crystal & symmetry & system & method & remark & result & experiment \\
\hline
cubic PdPtIn$_2$ & Fm-3m & - & PBEsol & without LO-TO splitting & highest optical phonon frequency at Γ 148 cm-1 & - \\
SiC & Imm2 & +3% biaxial strain in the (001) plane, other dimensions held & SCAN0 & - & calculated E$_g$ 1.90 eV & unstrained SiC (6H, P63mc): band gap 3.02 eV (298 K) \\
tetragonal Ta$_2$Pd & P4/nmm & - & PET-MAD-S 1.6 (machine-learned potential) & without LO-TO splitting & highest optical phonon frequency at Γ 176 cm-1 & - \\
trigonal GaAlBP$_3$ & P3m1 & - & rSCAN & - & ΔE$_f$ -0.34 eV atom⁻¹ & - \\
tetragonal MgCuN & P4$_2$/mmc & - & HLE17 & - & hole effective mass (harmonic mean over directions) 0.334 m0 & - \\
trigonal PbH$_2$CdO$_2$Cl$_2$ & P3m1 & - & MACE-MPA-0 (machine-learned potential) & - & volume per atom 17.8 A^3/atom & - \\
WPt8 & I4/mmm & - & r²SCAN & - & lattice parameter a 8.383 Å; unit-cell edge length c 3.913 Å; mass density 21.07 g/cm³; average nearest-neighbor distance ⟨d$_{NN}$⟩ 2.725 Å & - \\
monoclinic InSnBr$_3$ & C2/m & - & PET-MAD-S 1.6 (machine-learned potential) & - & bulk modulus 11 GPa & - \\
tetragonal ordered Cd$_{0.75}$Hg$_{0.25}$Pt & I4/mmm & - & r²SCAN & - & ΔE$_f$ -0.31 eV atom⁻¹ & - \\
monoclinic LuScAu$_2$O$_6$ & P2/m & biaxially strained by +4.5% in the (100) plane & mBEEF & - & calculated minimum direct band gap 0.463 eV & - \\
cubic Y$_2$AgSn & Fm-3m & - & PET-OMat-S (machine-learned potential) & - & bulk modulus 63 GPa & - \\
chalcopyrite CuGaS$_2$ & I-42d & - & BEEF-vdW & - & ΔE$_f$ -0.64 eV atom⁻¹ & - \\
Ni2AuGa & P4/mmm & +1.2% biaxial strain in the (001) plane & WC & - & near-Fermi-level density of states (DOS, window half-width ≈ 0.2 eV) 0.433 states/eV per atom; Fermi-surface average of v$_F$ 2.320 10⁵ m/s; strain-induced change in total energy 1.831 meV/atom; ⟨σ$_∥$⟩ (tension positive) 2.030 GPa & - \\
trigonal Cu$_2$HfAs$_2$ & P-3m1 & - & PBEsol & - & near-Fermi-level density of states (DOS, window half-width ≈ 0.2 eV) 0.155 states/eV per atom; shear modulus (VRH average) 41.93 GPa; Young's modulus E in the Hill approximation 113.3 GPa; elastic modulus C$_{11}$ 205.6 GPa; elastic modulus C$_{12}$ 88.82 GPa; elastic modulus C$_{13}$ 90.97 GPa & - \\
tetragonal ordered Mg$_{0.4}$Zn$_{0.6}$O & I4/mmm & biaxially strained by +2% in the (001) plane & rigid-ion Morse (force field) & - & strain-induced change in total energy 7.001 meV/atom; ⟨σ$_∥$⟩ (tension positive) 5.769 GPa & - \\
cubic CuAl$_3$ & Pm-3n & - & r²SCAN & - & mass density 4.038 g/cm³; average nearest-neighbor distance ⟨d$_{NN}$⟩ 2.531 Å; lattice parameter a 4.916 Å; mean distance d$_{avg}$ of the 12 nearest atoms from the Cu site 2.748 Å & - \\
In2Si2O7 & C2/m & - & PET-MAD-S 1.6 (machine-learned potential) & - & lowest optical phonon frequency at Γ (imaginary shown as negative) 107.1 cm-1 & - \\
tetragonal ZrMo$_5$ & P4/mmm & - & PBEsol & - & bulk modulus 231 GPa & - \\
orthorhombic ZrPd$_2$Hg & Fmmm & - & r²SCAN & - & volume per atom 17.5 A^3/atom & - \\
Ag2HgSnS3Te & Cm & - & r²SCAN & without LO-TO splitting & highest optical phonon frequency at Γ 329 cm-1 & - \\
tetragonal TiPt$_6$Pd & P4/mmm & biaxially strained by +2% in the (001) plane & mTASK & - & near-Fermi-level density of states (DOS, window half-width ≈ 0.2 eV) 0.846 states/eV per atom & - \\
orthorhombic ordered LaTa$_{0.5}$Nb$_{1.5}$Ir$_2$ & C222 & - & SG4 & - & volume per atom 20.7 A^3/atom & - \\
orthorhombic YScAg$_2$S$_4$ & Cmm2 & - & HSE12s & - & volume per atom 20.6 A^3/atom & - \\
monoclinic ordered LiGaS$_{0.5}$Te$_{1.5}$ & C2 & - & HSE06 & doubtful: it includes the strain energy of another functional's geometry & ΔE$_f$ -0.83 eV atom⁻¹ & - \\
rhombohedral ordered Ge$_{0.8}$Sn$_{0.2}$Te & R-3m & - & HLE17 & - & calculated E$_g$ 0.59 eV & - \\
trigonal Rb$_2$O & P-3m1 & - & WC & doubtful: it includes the strain energy of another functional's geometry & ΔE$_f$ -0.96 eV atom⁻¹ & Rb2O (Fm-3m): formation enthalpy -82.9 kcal/mol (298 K) \\
orthorhombic ScInAuAl & Pmmm & - & TM & - & ΔE$_f$ -0.48 eV atom⁻¹ & - \\
cubic Pb$_3$InO & Pm-3m & - & PBEsol+SOC & - & calculated E$_g$ 0.00 eV & - \\
cubic CoMgSb & F-43m & - & MACE-MPA-0 (machine-learned potential) & - & lowest optical phonon frequency at Γ (imaginary shown as negative) 157.3 cm-1 & - \\
hexagonal AgTlTe & P-6m2 & - & LDA & doubtful: it includes the strain energy of another functional's geometry & structural energy difference relative to the Pnma form 57.25 meV/atom & - \\
TaAl & P63/mmc & - & vdW-DF2 & - & volume per atom 18.0 A^3/atom & - \\
L12 CrNi$_3$ & - & under uniaxial strain of +1% in the [001] direction & PBEsol+DMFT & - & highest long-lived on-site d-electron moment in the paramagnetic (PM) phase 2.713 μB; instantaneous d-shell moment (maximum over sites) 3.209 μB & - \\